Computed values

| Crystal | Symmetry | Case | Theory | Remark | Result |
|---|---|---|---|---|---|
| electron-impact ion-pair formation from gas-phase RuF<sub>2</sub> giving RuF⁺ and F⁻ | - | - | ωB97M-V//ωB97X-D3(BJ) | not checked against measurements | thermochemical threshold at 0 K 10.02 eV |
| HBr adsorbed on bare wurtzite ZnO(10-10) | - | coverage 0.75 per nm², reacted: split into Br (on Zn) and H (on O), 1 Br-H bond opened | HSE06-D3//r²SCAN+rVV10 | not checked against measurements; other products may be lower | reactive adsorption energy from the gas (negative if exothermic) -2.52 eV |
| NH<sub>3</sub>-mediated Al–O bond hydrolysis in Al(OH)<sub>2</sub>(H<sub>2</sub>O)–OAl(OH)<sub>2</sub>(H<sub>2</sub>O) (Al<sub>2</sub>O<sub>3</sub> cluster model) in water | - | hydrolysis reaction, 3 additional explicit waters, etchant concentration 1 mol/L | ωB97M-V/C-PCM//B3LYP-D4 | this method missed its lab check; includes the metal's uptake of water; the metal may hold too few waters; forms with a further bridge, which can be much lower, were left out | ΔG<sub>RC</sub> relative to isolated reactants (T = 25 °C) -44.2 kJ mol⁻¹; relative Gibbs free energy of the Al–O cleavage TS at 25 °C (separated reactants = 0) -9.3 kJ mol⁻¹; product-complex free energy at 25 °C, referenced to the free reactants -27.2 kJ mol⁻¹ |
| protonolysis reaction ScCl<sub>3</sub> + HN(CH<sub>3</sub>)<sub>2</sub> → Sc(N(CH<sub>3</sub>)<sub>2</sub>)Cl<sub>2</sub> + HCl in the gas phase | - | - | ωB97X-D3(BJ) | - | ΔS<sub>rxn</sub> at 298 K and 1 bar -15.7 J/(mol K); reaction zero-point energy change ΔE<sub>ZPE</sub> -13.8 kJ mol⁻¹ |
| Si | - | Sb at a substitutional site complexed with interstitial N (Sb<sub>Si</sub>–N<sub>i</sub>), Cs-symmetric defect, net charge +1 | HSE06 at r²SCAN's lattice | - | average distance between the defect N and its 3 neighbouring Si atoms in a supercell of 64 lattice sites sampled at a single k-point 1.738 angstrom |
| the reaction chain-C6* → 2 CCC* on Co/Si-terminated CoSi(100) | - | chain-C6: a chain of bare carbon atoms | harmonic transition-state theory on rev-vdW-DF2 | this method missed its lab check on barriers; the barrier may be far too high, as the path may not begin at the reactant's lowest pose | decadic logarithm of the forward rate coefficient in s⁻¹ at 200 °C -4.7; decadic logarithm of the forward rate coefficient in s⁻¹ at 300 °C -1.8; decadic logarithm of the forward rate coefficient in s⁻¹ at 400 °C 0.3; log10 of the reverse rate constant in s⁻¹ at 300 °C, per site at unit coverages 0.8 |
| (101)-oriented α-cristobalite SiO<sub>2</sub> with surface concentrations of 2.4 × 10¹⁴ OSi(CH3)3/cm² and 2.4 × 10¹⁴ OH/cm² | - | Al atom (bonded to 3 C, and to O of the surface) of intact adsorbed AlMe3, adsorbed at an areal density of 0.61/nm² | HSE06 ΔSCF on r²SCAN+rVV10 geometries | its lab check passed, but had no case like this; one of several forms of this termination; its calibration, in a metal, may not carry over | Al 2p3/2 BE (vs. E<sub>vac</sub> of the adsorbate-free surface, one-point calibration to experiment) 77.16 eV |
| Ni substituting for Mo in free-standing monolayer 2H-MoS<sub>2</sub> | - | - | r²SCAN+rVV10 | such values missed their lab check | donor level (+1/0) above E<sub>v</sub> 0.18 eV; donor level (+1/0) below E<sub>c</sub> 1.59 eV; (+1/0) transition level referenced to vacuum -5.98 eV; acceptor level (0/-1) above E<sub>v</sub> 1.27 eV; acceptor level (0/-1) below E<sub>c</sub> 0.50 eV; (0/-1) transition level referenced to vacuum -4.89 eV |
| TiSi<sub>2</sub> | Fddd | Mn substitutional on Si (Mn<sub>Si</sub>) | optB86b-vdW on r²SCAN geometries | not checked against measurements | Mn impurity formation energy, referenced to bulk Mn and bulk Si 1.54 eV |
| single Cu adatom on the W(110) surface alloy with 25 at.% Cr in the outermost layer | - | - | RPBE | the same calculation in r2SCAN+rVV10 missed its lab check on metal adatoms; the slab's magnetism may be an artefact; the added element's arrangement is assumed | energy change on adsorbing an isolated atom on the surface (negative if bound) -3.151 eV |
| 4H-SiC | P63mc | vacancy of Si, 4H polytype, charge -1, spin 3/2, on the hexagonal site of Si, about C3v symmetry, nucleus: Si with 4 C at 1.88 to 1.89 Å, 4.74 Å from the atom with the most spin, mean of 3 alike | hybrid DFT (HSE06) | the isotropic part lacks core polarization | A<sub>iso</sub>(²⁹Si) 0.61 MHz; anisotropic ²⁹Si hyperfine constant b (A∥ = a + 2b) -0.06 MHz |
| anatase TiO2 with 2 P for Ti and 2 N for O in 8 formula units | - | lowest arrangement found, stress-free | DFT-PBEsol | the same calculation in r2SCAN+rVV10 missed its lab check; the rutile cell is partly reconstructed; these methods wrongly put other TiO2 phases below rutile | total energy with respect to the rutile phase -91.2 meV per formula unit |